First-principles data

- W2C (P-31m), one Cl atom captured by the W monovacancy: r2SCAN+rVV10 on rescaled r2SCAN geometries (remark: not checked against measurements) base-10 logarithm of the number of vacancies per host atom needed to bind half of the chlorine atoms at 100 °C -53.4, base-10 logarithm of the number of vacancies per host atom needed to bind half of the chlorine atoms at 400 °C -29.9, base-10 logarithm of the number of vacancies per host atom needed to bind half of the chlorine atoms at 800 °C -19.0
- regular Hf-O bond near the interface of HfO2-covered GaN(0001), 1.4 Å into the amorphous HfO2 from interface 1, the Ga face, (0001), of GaN against HfO2, total charge 0, reaction: among the atoms of Hf-O + H2, a step that breaks H-H and forms O-H, Hf-H and Hf-H: r2SCAN + transition-state theory with a kT/h prefactor (remark: one path at one site in one model; a more direct path may be much lower; not checked against measurements) log10 of the ZPE-corrected forward rate constant in s⁻¹ at 125 °C 1.8, log10 of the ZPE-corrected forward rate constant in s⁻¹ at 400 °C 6.6, zero-point-corrected log10 of the reverse reaction rate in s⁻¹ at 125 °C 1.9, zero-point-corrected log10 of the reverse reaction rate in s⁻¹ at 400 °C 6.7
- amorphous indium gallium zinc oxide with an atomic ratio of In:Ga:Zn = 3:1:2, Zn atom (neighbours O at 2.00, 2.06, 2.08, 2.15 and 2.15 Å; nearest metal Zn at 3.04 Å; 2.56 Å from the defect) at interstitial H (charge +1; as a hydroxyl; nearest metals In at 2.4 Å, In at 2.4 Å, Ga at 2.4 Å, Zn at 2.6 Å and Zn at 3.2 Å): HSE06 on r2SCAN geometries (remark: such values missed their lab check; a learned potential made the glass) ⁶⁷Zn quadrupolar coupling constant C_Q -8.0 MHz, quadrupolar asymmetry 0.70
- clean Ir(111), band of the antisymmetric C-H stretch of CH2 bonded to C and Zn (mixed with the antisymmetric C-H stretch of CH3 bonded to C; one mode per cell) at the reacting site after the step ZnEt2 → ZnEt* + Et*, 1.0 nm² surface cell: rev-vdW-DF2 (remark: the product may have lower forms) mean length of the bonds involved in the stretch 1.103 Å
- 4H-SiC, S–O complex (S_C–O_i), 4H polytype, charge +1, spin 1/2, on the quasi-cubic site of C, about C1 symmetry, nucleus: Si with 4 C at 1.80 to 1.89 Å, 1.8 Å from the atom with the most spin: HSE06 (remark: this charge is never the stable one) spin density integrated over the atom's Voronoi cell 0.020 electrons, integrated s spin density inside the atomic PAW sphere -0.003 electrons, integrated p spin density inside the atomic PAW sphere -0.005 electrons, d-projected spin magnetization within the atom's PAW sphere 0.016 electrons
- N_O point defect close to the interface of amorphous HfO2 on amorphous InGaZn4O7, a-InGaZn4O7 side, 4.0 Å from interface 2, local coordination 1 Ga + 2 Zn: HSE06 (remark: one site in one model) net spin moment, q = +5 0.00 μB, shortest bond length of the N atom, to O, charge state +5 1.198 Å, IAO charge of the N atom, charge state +5 0.37 e
- gas-phase dissociative ionization e⁻ + Mg(SiMe3)Cl → MgCl⁺ + SiMe3 + 2 e⁻: ωB97M-V//ωB97X-D3(BJ) (remark: not checked against measurements) thermodynamic threshold (T = 0 K) 10.16 eV
- bare In0.5Ga0.5As(110) slab, etch step *GaCl2 + HCl(g) → *GaCl2-Cl + H (on 1 As), where Cl is shared with Ga (HCl splitting its H-Cl bond; once the site has reacted with 2 HCl), cell area 1.46 nm²: r2SCAN+rVV10 (remark: the alloy is an ordered stand-in; the reference surface relaxed to a lower form; the site starts with other ligands than the equation's; charges from the smooth valence density) sum of the Bader charges of the atoms from the gas phase (products adsorbed) -0.82 e
- zinc-blende GaSb, Ga-site Pt, using elemental reference phases for the atomic chemical potentials: rev-vdW-DF2 with HSE06 band edges (remark: an unsure finite-size correction; not checked against measurements) defect formation enthalpy with the Fermi energy at midgap 0.84 eV, lowest-formation-energy charge state at midgap -1 e
- one B atom on free-standing monolayer h-BN with a four-atom hole (one N and its three neighbours) whose 6 rim atoms each carry one H: rev-vdW-DF2 on r2SCAN+rVV10 geometries (remark: barely checked against measurements; a lower state that displaces an atom of the sheet isn't counted) adsorption energy E_ads at the most favourable site (referenced to the free atom, positive means bound) 2.44 eV, energy of the most stable site referenced to the pristine-sheet adatom -1.79 eV
- gas-phase protolysis MoHCp(CO)3 + N2H4 → MoH(NH2NH)(CO)3 + CpH: ωB97X-D3(BJ) d(Mo-C) for the reacting bond of reactant 1 2.31 Å, Mayer bond order of the reacting Mo-C bond in the first reactant 1.96, net charge on the Mo atom in reactant 1 by Hirshfeld partitioning 0.30 e, internuclear distance of the reacting H–N bond in the second reactant 1.02 Å, BO_Mayer(H–N) of the reacting bond in reactant 2 0.99
- amorphous WO3, one Ar atom, at one cell's bottleneck, centred 2.71 Å from the nearest atom of the undisturbed glass, closest contact Ar to O 2.97 Å: r2SCAN+rVV10 (remark: a learned potential made the glass; its cells are open ones, with large voids; a lower path may be missing; the top is approximate, as no saddle converged) length of the jump through the saddle point 3.5 Å, max. net displacement of a matrix atom in the diffusion jump 0.0 Å, energy barrier for that single jump from its higher-energy side at coarser settings 0.05 eV, Em of that single hop from its lower-energy site (coarser settings) 0.10 eV
- TiBr4 adsorbed on the Si-terminated (111) face of C54-type TiSi2 after preadsorption of 5.9 I atoms per nm², supercell area of 1.36 nm²: r2SCAN+rVV10//rev-vdW-DF2 (remark: the same calculation in rev-vdW-DF2 missed its lab check on clean surfaces; the layer has a lower arrangement that the search missed) adsorption energy ΔE_ads (exothermic negative) -0.50 eV
- amorphous indium gallium zinc oxide with an atomic ratio of In:Ga:Zn = 1:1:4, O atom (neighbours Ga at 1.92 Å (which has 4 O), Zn at 1.96 Å (4 O), Zn at 2.03 Å (3 O), Zn at 2.15 Å (5 O); 2.89 Å from the defect) at an O vacancy (charge 0; the missing O was bonded to 1 Ga and 2 Zn; nearest metals Ga at 1.5 Å, Zn at 1.7 Å, Zn at 2.2 Å, Zn at 3.1 Å and Zn at 3.2 Å): r²SCAN (remark: such values missed their lab check; a learned potential made the glass) C_Q(¹⁷O) 2.72 MHz, quadrupolar asymmetry 0.48
- gaseous SnClI, name: chloroiodotin: G0W0@ωB97X-D3(BJ)//ωB97X-D3(BJ) binding energy of occupied level 1, counted from the highest, with levels of like energy grouped 9.5 eV
- diamond (C), Mg–vacancy pair (Mg_C–V_C), charge -3, spin 1/2, about Ci symmetry, nucleus: C with 4 C at 1.53 to 1.55 Å, 2.42 Å from the atom with the most spin, mean of 2 alike: DD-PBE0 on HSE06 geometries isotropic ¹³C hyperfine coupling constant 10.2 MHz, ¹³C anisotropic hyperfine parameter b (A∥ = a + 2b) 1.89 MHz, spin density integrated over the atom's Voronoi cell 0.013 electrons